Calculated properties

Compound, Symmetry, Theory, Result
TiCrC2, "P63/mmc, No. 194", r2SCAN meta-GGA, largest atom-resolved magnetic moment 0.32 μB
EuBe2N2, "I4/mcm, No. 140", r2SCAN meta-GGA, largest atom-resolved magnetic moment 6.74 μB; net magnetization 1.43 T; magnitude of the spin polarization at the Fermi level 98 %; E(lowest non-FM order) − E(FM) 2 meV per magnetic atom
Mn2Co6C, "Pm-3m, No. 221", r2SCAN meta-GGA, largest atom-resolved magnetic moment 3.67 μB; net magnetization 1.87 T; magnitude of the spin polarization at the Fermi level 49 %; E(lowest non-FM order) − E(FM) 26 meV per magnetic atom
CmHfTaO6, "P-1, No. 2", r2SCAN meta-GGA, largest atom-resolved magnetic moment 6.43 μB; net magnetization 0.00 T; E(lowest non-FM order) − E(FM) -7 meV per magnetic atom
CrPt2Zn2, "I4mm, No. 107", DFT (PBE), largest atom-resolved magnetic moment 2.88 μB; net magnetization 0.00 T; magnitude of the spin polarization at the Fermi level 0.0 %; E(lowest non-FM order) − E(FM) -439.3 meV per magnetic atom
GdPtSb, F-43m, r2SCAN meta-GGA, largest atom-resolved magnetic moment 7.04 μB; net magnetization 0.00 T; E(lowest non-FM order) − E(FM) -6 meV per magnetic atom
LiFeF5, C2/c, r²SCAN+U, largest atom-resolved magnetic moment 3.24 μB; net magnetization 0.00 T; E(lowest non-FM order) − E(FM) -45 meV per magnetic atom
EuRh2Be2, "I4/mmm, No. 139", r2SCAN meta-GGA, largest atom-resolved magnetic moment 6.65 μB; net magnetization 0.00 T; magnitude of the spin polarization at the Fermi level 0.0 %; E(lowest non-FM order) − E(FM) -1 meV per magnetic atom